DFT results

LAK on r2SCAN geometries gives an O atom (neighbours Zn at 1.84 Å (which has 3 O), Zn at 1.92 Å (4 O), Zn at 2.01 Å (4 O), Zn at 2.12 Å (5 O); 2.83 Å from the defect) at an O vacancy (charge +2; the missing O was bonded to 2 In and 1 Zn; nearest metals In at 2.3 Å, Zn at 2.3 Å, In at 2.7 Å, Zn at 2.8 Å and Zn at 2.9 Å) in amorphous InZnO_x (In/Zn = 1/3) (remark: such values missed their lab check; a learned potential made the glass) a ¹⁷O quadrupolar coupling constant C_Q of 2.55 MHz and a quadrupolar asymmetry of 0.16. r2SCAN predicts that an O atom (neighbours Ga at 1.86 Å (which has 4 O), Zn at 2.01 Å (4 O), Zn at 2.01 Å (4 O), Zn at 2.18 Å (4 O); 2.73 Å from the defect) at an O vacancy (charge +2; the missing O was bonded to 4 Zn; nearest metals Zn at 2.1 Å, Zn at 2.4 Å, Zn at 2.5 Å, Zn at 2.9 Å and Ga at 3.0 Å) in amorphous GaZnO_x (Ga/Zn = 1/2) (remark: such values missed their lab check; a learned potential made the glass; includes a lasting rearrangement of the glass; the sign means little, as η is near 1) has a ¹⁷O quadrupolar coupling constant C_Q of 2.69 MHz and a quadrupolar asymmetry of 0.93. LAK on r2SCAN geometries gives an O atom (bonded to 1 In, 1 Ga and 2 Zn; 3.75 Å from the defect) at interstitial H (charge -1; as a hydroxyl; nearest metals Ga at 2.4 Å, Ga at 2.6 Å, Zn at 2.6 Å, In at 2.7 Å and In at 2.8 Å) in amorphous oxide with a metal composition of In:Ga:Zn = 5:1:3 (remark: such values missed their lab check; a learned potential made the glass; it may ionize in a larger cell; metals trap two of the electrons, and in HSE06 such forms are almost never as stable as charge +1; includes a lasting rearrangement of the glass) a ¹⁷O quadrupolar coupling constant C_Q of -2.37 MHz. r2SCAN with semicore states gives an O atom (bonded to 3 In and 1 Ga at 1.84 to 2.34 Å) in amorphous InGaZnO4 of low density (5.24 g/cm³) (defect-free, quenched sample 8) (remark: such values missed their lab check; a learned potential made the glass) a ¹⁷O quadrupolar coupling constant C_Q of -2.21 MHz. r2SCAN predicts that an O atom (neighbours Ga at 1.86 Å (which has 4 O), Ga at 1.97 Å (5 O), In at 2.11 Å (6 O); 2.4 Å from the defect) at an O vacancy (charge 0; the missing O was bonded to 2 Ga and 1 Zn; nearest metals Zn at 1.5 Å, Ga at 1.6 Å, Ga at 2.3 Å, Ga at 2.5 Å and Ga at 3.4 Å) in amorphous oxide with a metal composition of In:Ga:Zn = 2:1:1 (remark: such values missed their lab check; a learned potential made the glass) has a ¹⁷O quadrupolar coupling constant C_Q of 4.94 MHz and a quadrupolar asymmetry of 0.59. HSE06 on r2SCAN geometries predicts that an O atom (bonded to 1 In and 2 Ga; 2.61 Å from the defect) at an O vacancy (charge 0; the missing O was bonded to 2 Ga and 1 Zn; nearest metals Ga at 1.4 Å, Ga at 1.4 Å, Zn at 2.1 Å, In at 3.1 Å and Zn at 3.2 Å) in amorphous oxide with a metal composition of In:Ga:Zn = 1:1:2 (remark: such values missed their lab check; a learned potential made the glass) has a ¹⁷O quadrupolar coupling constant C_Q of 6.29 MHz. HSE06 on r2SCAN geometries gives an O atom (neighbours Ga at 1.87 Å (which has 5 O), Zn at 1.97 Å (4 O), In at 2.11 Å (6 O); 3.07 Å from the defect) at an O vacancy (charge 0; the missing O was bonded to 1 In, 1 Ga and 1 Zn; nearest metals In at 1.4 Å, Zn at 1.9 Å, Zn at 2.7 Å, Ga at 3.1 Å and In at 3.4 Å) in amorphous oxide with a metal composition of In:Ga:Zn = 4:2:3 (remark: such values missed their lab check; a learned potential made the glass) a ¹⁷O quadrupolar coupling constant C_Q of 3.69 MHz and a quadrupolar asymmetry of 0.53. LAK on r2SCAN geometries predicts that an O atom (bonded to 2 In and 1 Ga at 1.83 to 2.11 Å) in amorphous In-Ga-Zn oxide (In:Ga:Zn = 2:3:1) (defect-free, quenched sample 2) (remark: such values missed their lab check; a learned potential made the glass) has a ¹⁷O quadrupolar coupling constant C_Q of 5.17 MHz. LAK on r2SCAN geometries predicts that an O atom (bonded to 2 In and 1 Zn; 3.47 Å from the defect) at an O vacancy holding one H (charge -1; as H on metal; the missing O was bonded to 2 In and 1 Zn; nearest metals In at 1.6 Å, In at 2.1 Å, In at 2.2 Å, Zn at 2.6 Å and Zn at 3.1 Å) in amorphous oxide with a metal composition of In:Ga:Zn = 3:1:1 (remark: such values missed their lab check; a learned potential made the glass; it may ionize in a larger cell; metals trap two of the electrons, and in HSE06 such forms are almost never as stable as charge +1; the sign means little, as η is near 1) has a ¹⁷O quadrupolar coupling constant C_Q of 3.40 MHz. HSE06 on r2SCAN geometries gives an O atom (bonded to 1 Ga and 2 Zn; 3.49 Å from the defect) at interstitial H (charge -1; as a hydroxyl; nearest metals Ga at 2.5 Å, Ga at 2.5 Å, Zn at 2.9 Å, Ga at 3.0 Å and Ga at 3.2 Å) in amorphous GaZnO_x (Ga/Zn = 2/1) (remark: such values missed their lab check; a learned potential made the glass; metals trap two of the electrons, and in HSE06 such forms are almost never as stable as charge +1; includes a lasting rearrangement of the glass; the sign means little, as η is near 1) a ¹⁷O quadrupolar coupling constant C_Q of 4.49 MHz. r2SCAN gives an O atom (bonded to 3 Ga at 1.84 to 1.94 Å) (the 2nd highest in coupling of 3 such) in amorphous GaZnO_x (Ga/Zn = 5/1) (quenched structure 1, no defects) (remark: such values missed their lab check; a learned potential made the glass) a ¹⁷O quadrupolar coupling constant C_Q of 6.11 MHz and a quadrupolar asymmetry of 0.81. r2SCAN gives an O atom (bonded to 1 In, 2 Ga and 1 Zn; 2.97 Å from the defect) at interstitial H (charge -1; as a hydroxyl; nearest metals Zn at 2.4 Å, In at 2.7 Å, In at 2.8 Å, Ga at 2.9 Å and In at 3.1 Å) in amorphous oxide with a metal composition of In:Ga:Zn = 2:2:1 (remark: such values missed their lab check; a learned potential made the glass; metals trap two of the electrons, and in HSE06 such forms are almost never as stable as charge +1) a ¹⁷O quadrupolar coupling constant C_Q of -2.55 MHz and a quadrupolar asymmetry of 0.73. LAK on r2SCAN geometries gives an O atom (bonded to 3 Ga at 1.80 to 2.03 Å) in a-Ga2O3 (quenched structure 1, no defects) (remark: such values missed their lab check; a learned potential made the glass; the sign means little, as η is near 1) a ¹⁷O quadrupolar coupling constant C_Q of -2.91 MHz. HSE06 on r2SCAN geometries gives an O atom (bonded to 2 Ga and 1 Zn; 3.28 Å from the defect) at interstitial H (charge -1; as a hydroxyl; nearest metals Ga at 2.4 Å, In at 2.4 Å, Ga at 2.6 Å, Ga at 2.7 Å and Ga at 3.3 Å) in amorphous oxide with a metal composition of In:Ga:Zn = 1:4:1 (remark: such values missed their lab check; a learned potential made the glass; metals trap two of the electrons, and in HSE06 such forms are almost never as stable as charge +1; includes a lasting rearrangement of the glass; the sign means little, as η is near 1) a ¹⁷O quadrupolar coupling constant C_Q of -3.53 MHz. HSE06 on r2SCAN geometries predicts that an O atom (bonded to 2 Ga and 1 Zn at 1.84 to 1.95 Å) (the lower in coupling of 2 such) in amorphous GaZnO_x (Ga/Zn = 1/1) (quenched structure 2, no defects) (remark: such values missed their lab check; a learned potential made the glass) has a ¹⁷O quadrupolar coupling constant C_Q of 4.98 MHz. LAK on r2SCAN geometries predicts that an O atom (bonded to 3 Zn; 3.00 Å from the defect) at an O vacancy holding one H (charge +1; as H on metal; the missing O was bonded to 1 In, 2 Ga and 1 Zn; nearest metals Zn at 1.9 Å, In at 2.0 Å, Ga at 2.4 Å, Ga at 2.9 Å and Ga at 3.2 Å) in amorphous oxide with a metal composition of In:Ga:Zn = 1:2:1 (remark: such values missed their lab check; a learned potential made the glass; includes a lasting rearrangement of the glass) has a ¹⁷O quadrupolar coupling constant C_Q of 3.04 MHz.